Computed values

the aqueous oxidation of the Si-Si bond of SiH2-SiH2 in the ring SiH2(SiH2)3 (a cluster model of amorphous silicon) by peracetic acid (3 further explicit waters, etchant at 1 mol/L, multistep oxidation) was studied in PBE0-D3(BJ)/SMD//B3LYP-D4 (remark: this method missed its lab check), where its Gibbs energy barrier at 25 °C (largest rise from the reactants or any minimum reached first) equals 80.6 kJ/mol and its log10 of the Eyring rate per bond in s⁻¹ (25 °C, 1 mol/L of etchant) equals -1.3.
Within ωB97M-V/C-PCM//B3LYP-D4, the cleavage of the Ge–H bond in the germanium cluster model GeH(GeH3)2–H by HF in aqueous solution (6 extra explicit H2O, [etchant] = 1 M, direct route, no adduct) (remark: this method missed its lab check; ωB97M-V's barriers for Ge and SiGe are far above those from measured etch rates) is found to have a Gibbs energy barrier at 25 °C (largest rise from the reactants or any minimum reached first) of 152.3 kJ/mol and a log10 of the Eyring rate per bond in s⁻¹ (25 °C, 1 mol/L of etchant) of -13.9.
Within r2SCAN-D4/SMD//B3LYP-D4, the attack by the O atom of aqueous NH2OH on Ta2O5 (modeled by the TaO(OH)2-OTaO(OH)2 cluster) with rupture of the Ta–O bond (3 additional explicit water molecules, 1 M etchant, alternative to the lowest pathway found, incoming group binds to the metal first) (remark: this method missed its lab check; the metal has fewer neighbors than in many solids, so may react far more easily than its film; the metal may hold too few waters; ωB97M-V's barriers on metals are below measured ones; forms with a further bridge, which can be much lower, were left out) is found to have a Gibbs energy barrier at 25 °C (largest rise from the reactants or any minimum reached first) of 54.1 kJ/mol.
the HF-facilitated reaction of water with SiH3-F that breaks the Si–F bond in aqueous solution (explicit solvation by 3 further H2O, 1 mol dm⁻³ etchant, associative mechanism as an alternative to the lowest route found) was studied in LC-ωPBE-D3(BJ)/SMD//B3LYP-D4 (remark: this method missed its lab check), where its Gibbs energy barrier at 25 °C (largest rise from the reactants or any minimum reached first) equals 64.4 kJ/mol.
Within PBE0-D3(BJ)/SMD//B3LYP-D4, the Zr–O cleavage reaction Zr(OH)3–OSi(OH)3 + HF + H3O⁺ in water (zirconium silicate cluster model) (microsolvated by 3 additional H2O, c(preassociated etchant) = 1 mol/L, entering ligand first adds to the metal center) (remark: this method missed its lab check; the metal has fewer neighbors than in many solids, so may react far more easily than its film; the metal may hold too few waters; ωB97M-V's barriers on metals are below measured ones; forms with a further bridge, which can be much lower, were left out) is found to have a Gibbs energy barrier at 25 °C (largest rise from the reactants or any minimum reached first) of 57.4 kJ/mol and a log10 of the Eyring rate per bond in s⁻¹ (25 °C, 1 mol/L of preassociated etchant) of 2.7.
the aqueous cleavage of the Si-N bond of Si(NH2)2-NH in the ring Si(NH2)2NH(SiH2NH) (a cluster model of silicon nitride) by water (model with 3 extra explicit waters, reacting associatively in pure water) was studied in ωB97M-V/SMD//B3LYP-D4 (remark: this method missed its lab check; ωB97M-V's Si-N barriers are far below those from measured etch rates), where its Gibbs energy barrier at 25 °C (largest rise from the reactants or any minimum reached first) equals 73.5 kJ/mol and its log10 of the Eyring rate per bond in s⁻¹ (25 °C, in pure water) equals -0.1.
OH⁻-induced splitting of In(OH)2(H2O)-PH2 (InP model cluster) at its In–P bond under aqueous conditions (microsolvated by 3 additional H2O, c(etchant) = 1 mol/L, bond hydrolysis) was studied in r2SCAN-D4/SMD//B3LYP-D4 (remark: this method missed its lab check; the metal has fewer neighbors than in many solids, so may react far more easily than its film; the metal may hold too few waters; ωB97M-V's barriers on metals are below measured ones), where its Gibbs energy barrier at 25 °C (largest rise from the reactants or any minimum reached first) equals 113.4 kJ/mol and its log10 of the Eyring rate per bond in s⁻¹ (25 °C, 1 mol/L of etchant) equals -7.1.
Within ωB97M-V/C-PCM//B3LYP-D4, Si nitride Si-N bond cleavage by NH2O⁻ (Si(NHSiH3)3-NH2 cluster, aqueous phase) (associative pathway, 3 additional explicit waters, etchant concentration 1 mol/L) (remark: this method missed its lab check; a lower path may exist; ωB97M-V's Si-N barriers are far below those from measured etch rates) is found to have a Gibbs energy barrier at 25 °C (largest rise from the reactants or any minimum reached first) of 65.9 kJ/mol and a log10 of the Eyring rate per bond in s⁻¹ (25 °C, 1 mol/L of etchant) of 1.2.
Within ωB97M-V/C-PCM//B3LYP-D4, H3O⁺-promoted hydrolysis of the Si–O bond in the Sn silicate model cluster Si(OH)3-OSn(OH)3 in water (associative pathway, 3 additional explicit waters, etchant concentration 1 mol/L) (remark: this method missed its lab check; the metal has fewer neighbors than in many solids, so may react far more easily than its film; the metal may hold too few waters; forms with a further bridge, which can be much lower, were left out) is found to have a Gibbs energy barrier at 25 °C (largest rise from the reactants or any minimum reached first) of 71.0 kJ/mol and a log10 of the Eyring rate per bond in s⁻¹ (25 °C, 1 mol/L of etchant) of 0.3.
Within DLPNO-CCSD(T)/CBS//B3LYP-D4 plus ωB97M-V/SMD solvation, Si-Si scission by F⁻(aq) (Si model cluster: SiH(SiH3)2-SiH3) (3 extra explicit H2O, [etchant] = 1 M, direct route, no adduct) (remark: this method missed its lab check) is found to have a Gibbs energy barrier at 25 °C (largest rise from the reactants or any minimum reached first) of 128.5 kJ/mol and a log10 of the Eyring rate per bond in s⁻¹ (25 °C, 1 mol/L of etchant) of -9.7.
Within PBE0-D3(BJ)/SMD//B3LYP-D4, HF2⁻-induced splitting of YF2(H2O)-OY(OH)2(H2O) (Y2O3 model cluster) at its Y–O bond under aqueous conditions (3 additional explicit water molecules, 1 M etchant, alternative to the lowest pathway found, incoming group binds to the metal first) (remark: this method missed its lab check; the metal has fewer neighbors than in many solids, so may react far more easily than its film; the metal may hold too few waters; ωB97M-V's barriers on metals are below measured ones; forms with a further bridge, which can be much lower, were left out) is found to have a Gibbs energy barrier at 25 °C (largest rise from the reactants or any minimum reached first) of 37.1 kJ/mol.
Within LC-ωPBE-D3(BJ)/SMD//B3LYP-D4, Si–H oxidation in SiH(SiH3)2–H (Si cluster model) by HOCl(aq) (oxidation in a single elementary step, 1 molar etchant, 3 more waters included explicitly) (remark: this method missed its lab check; B3LYP-D4 and ωB97M-V disagree, so the saddle may be misplaced) is found to have a Gibbs energy barrier at 25 °C (largest rise from the reactants or any minimum reached first) of 173.2 kJ/mol and a log10 of the Eyring rate per bond in s⁻¹ (25 °C, 1 mol/L of etchant) of -17.6.
Within LC-ωPBE-D3(BJ)/SMD//B3LYP-D4, the Si–H bond-breaking reaction of SiH3-H with water in the aqueous phase (direct mechanism in pure water, no adduct, 3 extra explicit H2O) (remark: this method missed its lab check) is found to have a Gibbs energy barrier at 25 °C (largest rise from the reactants or any minimum reached first) of 126.4 kJ/mol and a log10 of the Eyring rate per bond in s⁻¹ (25 °C, in pure water) of -9.3.
the aqueous cleavage of the Ge-N bond of Ge(OH)3-NH2 (a cluster model of the oxidised surface of a nitride of Ge) by HF with H3O⁺ (3 further explicit waters, etchant at 1 mol/L, its parts already together, associative path) was studied in LC-ωPBE-D3(BJ)/SMD//B3LYP-D4 (remark: this method missed its lab check), where its Gibbs energy barrier at 25 °C (largest rise from the reactants or any minimum reached first) equals 58.3 kJ/mol and its log10 of the Eyring rate per bond in s⁻¹ (25 °C, 1 mol/L of preassociated etchant) equals 2.6.
the aqueous cleavage of the Si-O bond of Si(OH)F2-OSiH3 (a cluster model of SiO2) by water (helped by H2PO4⁻) (3 further explicit waters, etchant at 1 mol/L, associative path) was studied in ωB97M-V/SMD//B3LYP-D4 (remark: this method missed its lab check), where its Gibbs energy barrier at 25 °C (largest rise from the reactants or any minimum reached first) equals 35.7 kJ/mol, its log10 of the Eyring rate per bond in s⁻¹ (25 °C, 1 mol/L of etchant) equals 6.5 and its log10 of the second-order Eyring rate constant per bond in L mol⁻¹ s⁻¹ (25 °C, dilute limit) equals 6.5.
Within LC-ωPBE-D3(BJ)/SMD//B3LYP-D4, the aqueous cleavage of the Si-Ge bond of SiH-Ge at a corner of a ten-atom cage cut from silicon and capped with H, as on a (111) face, with Si elsewhere (a cluster model of SiGe) by OH⁻ (3 further explicit waters, etchant at 1 mol/L, direct path with no adduct) (remark: this method missed its lab check; ωB97M-V's barriers for Ge and SiGe are far above those from measured etch rates) is found to have a Gibbs energy barrier at 25 °C (largest rise from the reactants or any minimum reached first) of 62.5 kJ/mol and a log10 of the Eyring rate per bond in s⁻¹ (25 °C, 1 mol/L of etchant) of 1.9.
Within LC-ωPBE-D3(BJ)/SMD//B3LYP-D4, the wet chemical oxidation of the Ge-Si bond in SiGe (cluster model Ge(SiH3)2(OH)-SiH3) by aqueous H2O2 (3 additional explicit water molecules, 1 M etchant, stepwise oxidation) (remark: this method missed its lab check; ωB97M-V's barriers for Ge and SiGe are far above those from measured etch rates) is found to have a Gibbs energy barrier at 25 °C (largest rise from the reactants or any minimum reached first) of 142.9 kJ/mol and a log10 of the Eyring rate per bond in s⁻¹ (25 °C, 1 mol/L of etchant) of -12.2.
Within ωB97M-V/C-PCM//B3LYP-D4, the aqueous cleavage of the Zn-O bond of Zn(OH)(H2O)2-OZn(OH)(H2O)2 (a cluster model of an oxide of In, Ga, Zn or Sn, such as IGZO or ITO) by two HF (3 further explicit waters, etchant at 1 mol/L, its parts already together, a path on which the metal first binds the new group) (remark: this method missed its lab check; the metal has fewer neighbors than in many solids, so may react far more easily than its film; the metal may hold too few waters; ωB97M-V's barriers on metals are below measured ones; forms with a further bridge, which can be much lower, were left out) is found to have a Gibbs energy barrier at 25 °C (largest rise from the reactants or any minimum reached first, even off the path) of 37.8 kJ/mol and a log10 of the Eyring rate per bond in s⁻¹ (25 °C, 1 mol/L of preassociated etchant) of 6.2.
the aqueous cleavage of the Si-Cl bond of Si(OSiH3)(OH)2-Cl (a cluster model of SiO2 with leftover Cl) by water (direct mechanism in pure water, no adduct, 3 extra explicit H2O) was studied in ωB97M-V/C-PCM//B3LYP-D4 (remark: this method missed its lab check), where its Gibbs energy barrier at 25 °C (largest rise from the reactants or any minimum reached first) equals 41.1 kJ/mol and its log10 of the Eyring rate per bond in s⁻¹ (25 °C, in pure water) equals 5.6.
the H3PO4-assisted Si-O hydrolysis step in aqueous etching of SiO2 (modeled by the Si(OSiH3)F2-OSiH3 cluster) (associative pathway, 3 additional explicit waters, etchant concentration 1 mol/L) was studied in ωB97M-V/C-PCM//B3LYP-D4 (remark: this method missed its lab check), where its Gibbs energy barrier at 25 °C (largest rise from the reactants or any minimum reached first) equals 64.2 kJ/mol and its log10 of the Eyring rate per bond in s⁻¹ (25 °C, 1 mol/L of etchant) equals 1.5.
Within DLPNO-CCSD(T)/CBS//B3LYP-D4 plus ωB97M-V/SMD solvation, the aqueous oxidation of the Si-Si bond of SiH2(SiH3)-SiH3 (a cluster model of silicon) by H2O2 (3 further explicit waters, etchant at 1 mol/L, an alternative to the lowest path found, multistep oxidation) (remark: this method missed its lab check) is found to have a Gibbs energy barrier at 25 °C (largest rise from the reactants or any minimum reached first) of 143.0 kJ/mol.
Within LC-ωPBE-D3(BJ)/SMD//B3LYP-D4, Y–O bond cleavage by HCl in the yttrium silicate cluster model Y(OH)2(H2O)-OSi(OH)3 in aqueous solution (microsolvated by 3 additional H2O, c(preassociated etchant) = 1 mol/L, entering ligand first adds to the metal center) (remark: this method missed its lab check; the metal has fewer neighbors than in many solids, so may react far more easily than its film; the metal may hold too few waters; ωB97M-V's barriers on metals are below measured ones; forms with a further bridge, which can be much lower, were left out) is found to have a Gibbs energy barrier at 25 °C (largest rise from the reactants or any minimum reached first) of 35.9 kJ/mol and a log10 of the Eyring rate per bond in s⁻¹ (25 °C, 1 mol/L of preassociated etchant) of 6.5.
Within ωB97M-V/SMD//B3LYP-D4, the aqueous HF/acetic acid etch step that breaks the Si-O bond of the SiO2 model cluster SiF3-OSi(OH)3 (explicit solvation by 3 extra waters, 1 molar etchant in preassociated form, associative channel) (remark: this method missed its lab check) is found to have a Gibbs energy barrier at 25 °C (largest rise from the reactants or any minimum reached first) of 25.1 kJ/mol and a log10 of the Eyring rate per bond in s⁻¹ (25 °C, 1 mol/L of preassociated etchant) of 8.4.
aqueous-phase Si–H scission of Si(OH)2F-H by HF (associative pathway, 3 additional explicit waters, etchant concentration 1 mol/L) was studied in ωB97M-V/SMD//B3LYP-D4 (remark: this method missed its lab check), where its Gibbs energy barrier at 25 °C (largest rise from the reactants or any minimum reached first) equals 71.2 kJ/mol, its log10 of the Eyring rate per bond in s⁻¹ (25 °C, 1 mol/L of etchant) equals 0.3 and its log10 of the second-order Eyring rate constant per bond in L mol⁻¹ s⁻¹ (25 °C, dilute limit) equals 0.3.
Within LC-ωPBE-D3(BJ)/SMD//B3LYP-D4, Si–O bond cleavage by aqueous OH⁻ in the low-k organosilicate cluster model Si(CH3)2F-OSiH3 (associative pathway, 3 additional explicit waters, etchant concentration 1 mol/L) (remark: this method missed its lab check) is found to have a Gibbs energy barrier at 25 °C (largest rise from the reactants or any minimum reached first) of 56.5 kJ/mol and a log10 of the Eyring rate per bond in s⁻¹ (25 °C, 1 mol/L of etchant) of 2.9.
Within ωB97M-V/SMD//B3LYP-D4, aqueous-phase silicon–nitrogen bond hydrolysis assisted by H3PO4 in silicon nitride modeled as the Si(NH2)F2-N(SiH3)2 cluster (explicit solvation by 3 further H2O, 1 mol dm⁻³ etchant, associative mechanism as an alternative to the lowest route found) (remark: this method missed its lab check; ωB97M-V's Si-N barriers are far below those from measured etch rates) is found to have a Gibbs energy barrier at 25 °C (largest rise from the reactants or any minimum reached first) of 64.9 kJ/mol.
the aqueous reaction Si(OH)3-OH + HF (Si-O bond cleavage) (1 further explicit water, etchant at 1 mol/L, an alternative to the lowest path found, associative path) was studied in ωB97M-V/SMD//B3LYP-D4 (remark: this method missed its lab check), where its Gibbs energy barrier at 25 °C (largest rise from the reactants or any minimum reached first) equals 79.0 kJ/mol.
Ge–H bond cleavage by H2O in the GeH(SiH3)(OH)–H cluster model of SiGe in aqueous solution (direct mechanism in pure water, no adduct, 3 extra explicit H2O) was studied in ωB97M-V/SMD//B3LYP-D4 (remark: this method missed its lab check; ωB97M-V's barriers for Ge and SiGe are far above those from measured etch rates), where its Gibbs energy barrier at 25 °C (largest rise from the reactants or any minimum reached first) equals 161.7 kJ/mol and its log10 of the Eyring rate per bond in s⁻¹ (25 °C, in pure water) equals -15.5.
OH⁻ attack on SiH(GeH3)F–H (molecular model of SiGe) in water with rupture of the Si–H bond (associative pathway, 3 additional explicit waters, etchant concentration 1 mol/L) was studied in ωB97M-V/C-PCM//B3LYP-D4 (remark: this method missed its lab check; rough, as its top isn't a saddle), where its Gibbs energy barrier at 25 °C (largest rise from the reactants or any minimum reached first) equals 52.8 kJ/mol and its log10 of the Eyring rate per bond in s⁻¹ (25 °C, 1 mol/L of etchant) equals 3.5.
Within PBE0-D3(BJ)/SMD//B3LYP-D4, the oxidation of the Si-Si linkage in SiH(OH)2-SiH3 (a molecular model of silicon) in aqueous media with H2O2 as the oxidant (3 additional explicit water molecules, 1 M etchant, stepwise oxidation) (remark: this method missed its lab check) is found to have a Gibbs energy barrier at 25 °C (largest rise from the reactants or any minimum reached first) of 81.4 kJ/mol and a log10 of the Eyring rate per bond in s⁻¹ (25 °C, 1 mol/L of etchant) of -1.5.
the attack of aqueous NH3 on Si(SiH3)3–H (molecular model of Si) with Si–H bond rupture (microsolvated by 3 extra waters, 1 mol/L etchant, direct reaction without forming an adduct, not the most favorable path found) was studied in ωB97M-V/SMD//B3LYP-D4 (remark: this method missed its lab check), where its Gibbs energy barrier at 25 °C (largest rise from the reactants or any minimum reached first) equals 164.0 kJ/mol.
the aqueous cleavage of the Si-O bond of Si(OSiH3)2F-OSiH3 (a cluster model of SiO2) by water (helped by NH4⁺) (3 further explicit waters, etchant at 1 mol/L, associative path) was studied in ωB97M-V/C-PCM//B3LYP-D4 (remark: this method missed its lab check), where its Gibbs energy barrier at 25 °C (largest rise from the reactants or any minimum reached first) equals 81.7 kJ/mol and its log10 of the Eyring rate per bond in s⁻¹ (25 °C, 1 mol/L of etchant) equals -1.5.